When titanium aluminide (TiAl) (P4/mmm, No. 123) (L1₀, uniaxial strain perpendicular to (100), in-plane lattice clamped) is calculated with PBEsol, the true tensile stress σ at ε = 1.2% is 2.09 GPa, the true tensile stress σ at ε = 3% is 5.14 GPa, the true tensile stress σ at ε = 6% is 9.78 GPa, the true tensile stress σ at ε = 9% is 13.8 GPa, the true tensile stress σ at ε = 12% is 17.2 GPa and the true tensile stress σ at ε = 15% is 19.9 GPa. We ran harmonic transition-state theory on RPBE//rev-vdW-DF2 on decomposition of adsorbed cyclic CH2CH2CH2CH2CH2CH2CH2CH into adsorbed cyclic CH2CH2CH2CH2CH2CH2CHCH plus adsorbed H on θ-CuAl2(101) with Al/Cu termination and found that its decadic logarithm of the forward rate coefficient in s⁻¹ at 200 °C is 3.1, its decadic logarithm of the forward rate coefficient in s⁻¹ at 300 °C is 4.8, its decadic logarithm of the forward rate coefficient in s⁻¹ at 400 °C is 6.1 and its log10 kb (s⁻¹ per site, unit coverages) at 300 °C is 5.7. When the reaction Rh(hfac)(CO)2* → Rh(CF3C(O)CC(CF3)O)(CO)2* + H* on Rh(211) precovered with 4.5 Si per nm² (1.78 nm² cell, hfac: hexafluoroacetylacetonate) is calculated with rev-vdW-DF2 (remark: this method missed its lab check on clean surfaces' barriers), the forward barrier Ea,fwd, referenced to the adsorbed reactant is 0.84 eV and the apparent activation barrier, referenced to the gas-phase reactant is -2.56 eV. When gaseous Zr(NH2)2(NMe2) (name: diamido(dimethylamido)zirconium) is calculated with binary-encounter-Bethe (BEB) theory on G0W0 levels//ωB97X-D3(BJ) (remark: not checked against measurements), the total ionization cross section at an incident electron energy of 50 eV is 20.0 Å², the total ionization cross section at an incident electron energy of 70 eV is 20.8 Å², the total ionization cross section at an incident electron energy of 100 eV is 20.0 Å², the total ionization cross section at an incident electron energy of 200 eV is 15.7 Å², the total ionization cross section at an incident electron energy of 500 eV is 9.16 Å² and the total ionization cross section at an incident electron energy of 1000 eV is 5.54 Å². We ran PBEsol on r²SCAN geometries on a neutral vacancy in gold (Au) (Fm-3m, No. 225) (remark: not checked against measurements) and found that its formation energy is 0.66 eV. When the gas-phase dissociation Ru(allyl)(CO)2 → Ru(allyl)(CO) + CO is calculated with CCSD(T)//ωB97X-D3(BJ) (remark: not checked against measurements), the BDE at 0 K is 2.02 eV. We ran r²SCAN+rVV10 on the etch step *Ga + *NH + HF(g) + H2O(g) → *Ga-F + *NH-H + H2O(g) (HF splitting its H-F bond over Ga and NH, with H2O as the proton's relay) on GaN(10-10) passivated with a single NH2 on every outermost Ga and a single H on every outermost N (0.99 nm² surface cell) (remark: not checked against measurements; a better way to the gas may need less) and found that its desorption energy E_des of the volatile product is 0.93 eV. We ran PBEsol on r²SCAN geometries on a Sb-on-Ti substitution in RuTi (Pm-3m, No. 221) (chemical potentials bounded by the elemental phases or spontaneous vacancy formation, competing compounds not considered) (remark: not checked against measurements) and found that its heat of solution of bulk antimony at the Ru-rich limit is -0.47 eV and its heat of solution of bulk antimony at the Ti-rich limit is 1.04 eV. We ran transition-state theory on RPBE with r²SCAN+rVV10's prefactor on one adsorbed indium atom at a step with a triangular microfacet (B type) on the (111) surface of silver (remark: the same calculation in r2SCAN+rVV10 missed its lab check on barriers; the prefactor is assumed, and may be tenfold off; only a scale, as the barrier is under 3 kT) and found that its single-path rate of adatom descent at the step via atomic exchange at 250 °C is 1e+11 s⁻¹ and its single-path rate of adatom descent at the step via atomic exchange at 400 °C is 1.7e+11 s⁻¹. We ran r2SCAN on a Zn atom (bonded to 4 O; 3.03 Å from the defect) at an O vacancy holding one H (charge +1; as H on metal; the missing O was bonded to 2 Ga and 1 Zn; nearest metals Ga at 1.9 Å, Zn at 2.0 Å, Ga at 2.5 Å, Ga at 2.5 Å and Zn at 3.5 Å) in amorphous Ga-Zn oxide (Ga:Zn = 2:1) (remark: not checked against measurements; a learned potential made the glass; includes a lasting rearrangement of the glass; without the cell's charged background, about 0.2 eV higher per unit of positive charge; with the core hole its sign may differ) and found that its initial-state zinc 1s core-electron binding energy minus its mean value in the film without defects is 0.11 eV and its defect-induced initial-state shift in the Zn 1s binding energy of the same atom is 0.15 eV. When the reaction Mg-O-H* + SiH3(NiPr2) → Mg-O-SiH3* + HNiPr2 (next cycle's ligand exchange; following O-H* + MgCp2 → O-Mg(C5H5)* + CpH and then O-Mg(C5H5)* + H2O → O-Mg(OH)* + CpH; the grafted Mg is bonded to two O and one OH of the surface) on hydroxylated α-cristobalite SiO2(101) (single silanols, 4.9 OH/nm²) (1.63 nm² supercell) is calculated with r²SCAN+rVV10 (remark: not checked against measurements; includes a rearrangement of the surface; the reference surface relaxed to a lower form; the starting fragment isn't quite the equation's; the surface rearranged as it relaxed), the energy of adsorption of the unreacted species (exothermic taken as negative) is -1.10 eV. When the metathesis reaction ZrH2Cl2 + SiH4 → ZrH3Cl + SiH3Cl in the gas phase is calculated with transition-state theory with Eckart tunneling on r²SCAN-D4//ωB97X-D3(BJ) (remark: not checked against measurements), the log₁₀ of the second-order rate constant (cm³ molecule⁻¹ s⁻¹) in the infinite-pressure limit at 100 °C is -28.4, the log₁₀ of the second-order rate constant (cm³ molecule⁻¹ s⁻¹) in the infinite-pressure limit at 200 °C is -24.6, the log₁₀ of the second-order rate constant (cm³ molecule⁻¹ s⁻¹) in the infinite-pressure limit at 300 °C is -22.6 and the log₁₀ of the second-order rate constant (cm³ molecule⁻¹ s⁻¹) in the infinite-pressure limit at 400 °C is -21.2. When a C atom (in C7H11NZr; bonded to H, 2 C and Zr; one of 5 alike) of the adsorbed product of the step O-H* + O-Zr(C5H5)(NMe2)2* → (O)2Zr(C5H5)(NMe2)* + HNMe2 (earlier: ZrCp(NMe2)3 binds at O-H and loses NMe2 as HNMe2) on (0001)-oriented α-Al2O3 with its surface hydroxylated to 15.3 bridging OH per nm² (at a coverage of 0.73/nm²) is calculated with r²SCAN ΔSCF on r²SCAN+rVV10 geometries (remark: not checked against measurements; the product may have lower forms), the C 1s BE shift referenced to C bonded to H, 2 C and Zr in gas-phase ZrCp(NMe2)3 is -1.37 eV, the initial-state part of the C 1s shift (relative to C bonded to H, 2 C and Zr in gaseous ZrCp(NMe2)3) is -0.54 eV and the final-state (screening) part of the C 1s shift (relative to C bonded to H, 2 C and Zr in gaseous ZrCp(NMe2)3) is -0.83 eV. When an Ir-on-Al substitution in ordered Ga0.125Al0.875N (Cm, No. 8) (chemically ordered alloy, 4b position with a first shell of 4 N at a mean radius of 1.89 Å, growth most favourable to this defect, μ − μ_element = -0.98 eV for Ir and -2.23 eV for Al) is calculated with r²SCAN with HSE06 band edges (remark: not checked against measurements), the defect formation energy at the valence band maximum (q = +2) is 2.59 eV, the defect formation energy at the valence band maximum (q = +1) is 4.20 eV, the defect formation energy at the valence band maximum (q = 0) is 6.54 eV, the defect formation energy at the valence band maximum (q = -1) is 9.83 eV, the defect formation energy at the valence band maximum (q = -2) is 14.24 eV and the formation energy for EF in the middle of the band gap is 6.54 eV. We ran optB88-vdW//rev-vdW-DF2 on the reaction Cu(hfac)2(g) + 3 (CH3)3CNH2(g) → Cu(s) + Hhfac(g) + 3 CH3C(CH2)CH3(g) + 3 HCN(g) + 2 CO(g) + 6 HF(g) (Hhfac: hexafluoroacetylacetone (enol), hfac: hexafluoroacetylacetonate) (remark: this method missed its lab check, putting depositions too far uphill) and found that its electronic energy of reaction is 6.16 eV, its ΔrG at 200 °C, pi = 1 bar for every gas is -3.22 eV, its ΔrG at 300 °C, pi = 1 bar for every gas is -4.97 eV and its ΔrG at 400 °C, pi = 1 bar for every gas is -6.72 eV. When Ni(CH2CHCH2)2* → Ni(CH2CHCH2)(CH2CHCH)* + H* on the Ni-terminated (100) surface of δ-Ni2Si (b < a < c setting) with 6.7 CH3/nm² preadsorbed (surface cell area 1.05 nm²) is calculated with r²SCAN+rVV10//rev-vdW-DF2 (remark: the same calculation in rev-vdW-DF2 missed its lab check on clean surfaces' barriers; the surface itself rearranges; the layer rearranges into a higher form than its reference, and a lower one may exist; getting through the layer probably has a higher barrier; it binds differently on the clean surface), the ETS(covered) − ETS(clean), both relative to the gas phase is 2.86 eV. We ran rev-vdW-DF2 on SiH3Cl* on (CH3)3CN-precovered Si-terminated t-MoSi2(112) (2.4 (CH3)3CN per nm²) (surface cell area 1.65 nm²) (remark: this method missed its lab check on clean surfaces) and found that its adsorption energy, with more negative values meaning stronger binding is -0.34 eV. When a Ge-on-Se substitution in orthorhombic antimony selenide (Pnma, No. 62) (at the 4c position, 3 × Sb at ⟨d⟩ = 2.87 Å) is calculated with DD-RSH-CAM, the Ge–Sb nearest-neighbour bond length for charge -2 is 2.72 Å and the Ge dopant offset from the lattice site at q = -2 is 0.24 Å. When Si3H8* dissociating into SiH3SiH2SiH2* and H* on Ru/Si-terminated RuSi (CsCl type) (110) precovered with 3.1 PF3 per square nanometre (surface cell area 0.97 nm²) is calculated with harmonic transition-state theory on RPBE//rev-vdW-DF2 (remark: an adsorbate has partly split; it may split as it lands), the decadic logarithm of the forward rate coefficient in s⁻¹ at 200 °C is 9.2, the decadic logarithm of the forward rate coefficient in s⁻¹ at 300 °C is 9.7 and the decadic logarithm of the forward rate coefficient in s⁻¹ at 400 °C is 10.0. When the reaction F* + H* → HF(g) (recombinative desorption) at neighbouring atoms of two dimers in one row (Ge-F and Sn-H) on otherwise unpassivated Ge(001)-(2×1) (2.56 nm² surface cell) is calculated with r²SCAN+rVV10 (remark: not checked against measurements), the overall reaction energy, products separated is 1.06 eV, the reaction energy to the adsorbed products, before desorption is 0.77 eV and the desorption energy of the gas-phase product is 0.29 eV. When the gas-phase silylation NbH3Cp2 + SiH4 → NbH3(SiH3)Cp + CpH is calculated with PW6B95-D3(BJ) on a saddle from the learned potential OrbMol-v2 (remark: not checked against measurements; DFT didn't confirm this saddle), the Eel(TS) − ΣE_el(isolated reactants) for the singlet path is 217.7 kJ/mol. We ran DD-RSH-CAM on a Be-on-Zn substitution in ordered Mg0.5Zn0.5Se (P-4m2, No. 115) (ordered alloy) (remark: a charge may not be stable; a further charge may be stable) and found that its most positive stable charge state is 2 e and its minimum stable charge state is 0.00 e. We ran DD-r²SCAN on a Ge vacancy in tetragonal germanium dioxide (net magnetization 2 μB (q = -2), 1 μB (q = -3)) (remark: the carrier changes its orbital on the way; from an extrapolated curve; such barriers missed their lab check, and real ones can be far lower) and found that its classical thermal barrier for electron capture from the 1D configuration-coordinate model, starting charge state -2 is 0.11 eV and its ΔEb for hole capture, q = -3 (classical, from potential energy curves along the configuration coordinate) is 0.23 eV. When Fe on Mo's site at the ⟨100⟩ edge dislocation in molybdenum (Mo) (Im-3m, No. 229) (slip vector ⟨100⟩ on (011), line sense along ⟨011⟩, one defect per 8.9 Å of dislocation length) is calculated with PBEsol, the Fe nearest-neighbour distance in bulk is 2.70 Å, the Lowdin charge of Fe, bulk is 0.49 e and the Hirshfeld-projected atomic moment of iron at a bulk site, away from the dislocation is 2.29 Bohr magnetons. When a surface C atom (bonded to 3 Si, and to B of the adsorbate; 0.1 Å above the adsorbate-free surface's top heavy atom) beside reacted BCl3 (split into BCl2 (on C and Si) and Cl (on Si)) on 4H-SiC (11-20), clean (at a coverage of 0.93/nm²) is calculated with r²SCAN ΔSCF on r²SCAN+rVV10 geometries (remark: its lab check passed, but had no case like this; other products may be lower), the C 1s core ionization energy (relative to the vacuum level of the surface with no adsorbate, calibrated using one experimental peak) is 288.86 eV, the C 1s core-level shift with respect to the substrate line is 1.05 eV, the initial-state contribution to the C 1s core-level shift relative to the substrate peak is 0.84 eV and the ΔBE_final(C 1s) vs. substrate peak is 0.21 eV. We ran ωB97X-D3(BJ) on gaseous La(NCO)3⁺ (doublet, cation of: tris(isocyanato)lanthanum) and found that its Hirshfeld charge on La is 1.41 e, its least positive Hirshfeld charge on one isocyanato ligand is -0.29 e, its most positive Hirshfeld charge on one isocyanato ligand is -0.06 e, its Hirshfeld spin population on the La atom is -0.01, its lowest Hirshfeld spin population on one isocyanato ligand is 0.00 and its highest Hirshfeld spin population on one isocyanato ligand is 0.50. We ran HSE06 ΔSCF on r²SCAN geometries on a defect pair of a N vacancy and a Zn-on-Al substitution in wurtzite aluminum nitride (charge -2, atom: N with 3 Al at 1.83 to 1.86 Å and 1 Zn at 2.08 Å, 2.1 Å from the defect) (remark: such values missed their lab check) and found that its N 1s binding energy shift with respect to the pristine bulk is -1.78 eV. We ran LDA on the polar o-phase of ZrO2 (Pca2₁) ((011) film biaxially strained by +3%, P reversal in 32 f.u., lowest path found, path unconstrained) (remark: not checked against measurements; the path passes a structure below both polar states) and found that its ferroelectric switching energy barrier is 17.0 meV per formula unit. When the SiH2Cl–Cl bond-breaking step SiH2Cl2* → SiH2Cl* + Cl* on Si-terminated CoSi2(111) with 1.3 iPr-amd nm⁻² preadsorbed (1.49 nm² cell, iPr-amd: N,N'-diisopropylacetamidinate) is calculated with optB88-vdW//rev-vdW-DF2 (remark: the same calculation in rev-vdW-DF2 missed its lab check on clean surfaces' barriers), the forward barrier Ea,fwd, referenced to the adsorbed reactant is 0.98 eV, the transition-state energy relative to the separately adsorbed products is 1.75 eV and the apparent activation barrier, referenced to the gas-phase reactant is 0.47 eV. When a germanium vacancy close to the Ge(001)/SiO2 interface (7.7 Å into the Ge from interface 1, Ge coordination 4) is calculated with HSE06 (remark: one site in one model; not converged with the cell's size; this method missed its lab check), the -2/-3 CTL referenced to the VBM of amorphous SiO2 is 4.06 eV and the (-2/-3) charge transition level below the CBM of amorphous SiO2 is 3.41 eV. When a defect pair of a Ta-on-Hf substitution and an Al-on-Hf substitution in ordered Hf0.5Zr0.5O2 (Pc, No. 7) (polar orthorhombic phase, Hf and Zr in alternate (001) planes, charge -1, spin 1/2, about C1 symmetry, nucleus: O with 1 Ta at 2.04 Å, 1 Zr at 2.12 Å and 1 Hf at 2.16 Å, 2.04 Å from the atom with the most spin) is calculated with PBEsol on HSE06 geometries, the ¹⁷O hyperfine coupling (Axx + Ayy + Azz)/3 is 4.28 MHz, the anisotropic part b of the ¹⁷O hyperfine interaction (A∥ = a_iso + 2b) is -2.67 MHz, the CQ(¹⁷O) is 2.17 MHz and the spin density integrated over the atom's Voronoi cell is 0.038 electrons. When a defect pair of a Si-on-Y substitution and a N-on-O substitution in cubic yttrium oxide (Ia-3, No. 206) (charge 0, on the Y site with 6 O at 2.25 to 2.33 Å, atom: Si with 3 O at 1.72 to 1.73 Å and 1 N at 1.74 Å, part of the defect) is calculated with r2SCAN, the Si Bader charge q (ground state) is 3.09 e.